Calculated properties

β-B2O3 [Cmc21]
functional: r²SCAN's harmonic phonons
zero-point renormalization of the band gap at fixed lattice parameters (r2SCAN phonons): -937 meV
band gap renormalization at 300 K (fixed lattice, r2SCAN phonons): -1011 meV